Within ωB97M-V//ωB97X-D3(BJ), the gas-phase dissociative ionization e⁻ + GeMe2F2 → GeMeF2 + CH3⁺ + 2 e⁻ (remark: not checked against measurements) is found to have a 0 K thermochemical threshold energy of 13.22 eV.

Within B2GP-PLYP-D3(BJ)//ωB97X-D3(BJ), the gas-phase dissociative ionization e⁻ + InMe3(PH3) → InMe3⁺ + PH3 + 2 e⁻ (remark: not checked against measurements) is found to have a 0 K thermochemical threshold energy of 8.31 eV.